DFT results

Task: estimate the LDA result for a two-dimensional crystal of Ge2SSe in Pmc21, no. 26 (2 layers) (remark: doubtful).
Answer: electron affinity 3.71 eV

Q: What does r2SCAN give for a sheet of 3R-MoSe2 in R3m (4 layers) (remark: doubtful)?
A: The electron affinity is 4.01 eV.

Task: estimate the PBEsol result for a (11-20) film of CdHgTe2 (about 7 Å thick ({110} on the underlying cubic axes), with Se for the outermost Te).
Answer: electron affinity 4.73 eV

Q: What does PBEsol give for the tetragonal scheelite BiVO4 (001) surface in I41/a, no. 88 (11.6 Å film)?
A: The electron affinity is 5.09 eV.

As measured, CdS (P63mc) has an electron affinity of 4.5 eV.
Task: estimate the PBE result for the (10-10) surface of wurtzite CdS in P63mc (3.6 Å film).
Answer: electron affinity 3.66 eV

Task: estimate the PBEsol result for the (010) surface of ScTaO4 in P-1 (5.1 Å film).
Answer: electron affinity 1.22 eV

Task: estimate the PBE+D3(BJ) result for the (100) surface of Ga4AlP4As in Imm2 (5.8 Å film).
Answer: electron affinity 5.10 eV

Task: estimate the PW91 result for a two-dimensional crystal of GeS.
Answer: electron affinity 3.40 eV